Calculated properties

formula, symmetry, method, remark, result
Cu₃P (copper(I) phosphide), Pm3̄m, PBEsol, without LO-TO splitting, highest optical phonon frequency at Γ 456 cm⁻¹
LaAgNiZn, R3m, r2SCAN, -, min. optical phonon freq. at Γ (imag. as negative) 88.19 cm⁻¹